Calculated properties

According to PET-OMat-S (machine-learned potential), Hf2WC3 in P-3m1 (remark: without LO-TO splitting) has a top zone-centre optical mode of 640 cm^-1. According to PBEsol, monoclinic BaNi$_{2}$Si$_{2}$ in C2/m (remark: without LO-TO splitting) has a top zone-centre optical mode of 406 cm^-1. According to HSE06, HfMnCoRh in F-43m (remark: without LO-TO splitting) has a top zone-centre optical mode of 213 cm^-1. According to PBEsol, monoclinic Hf$_{2}$ZrIr$_{6}$Pt$_{3}$ in C2/m ((001) plane strained biaxially by +0.75%) (remark: without LO-TO splitting) has a top zone-centre optical mode of 217 cm^-1. According to r2SCAN, c-Zr$_{3}$N$_{4}$ (remark: without LO-TO splitting) has a top zone-centre optical mode of 676 cm^-1. At the LDA level, stannite-type Cu$_{2}$CdSnSe$_{4}$ (remark: without LO-TO splitting) shows a top zone-centre optical mode of 228 cm^-1. According to r2SCAN, ZnSiSb2 in I-42d (remark: without LO-TO splitting) has a top zone-centre optical mode of 341 cm^-1. At the PET-OMAD-S (machine-learned potential) level, tetragonal MgCd$_{2}$S$_{3}$ in I-4m2 (remark: without LO-TO splitting) shows a top zone-centre optical mode of 344 cm^-1.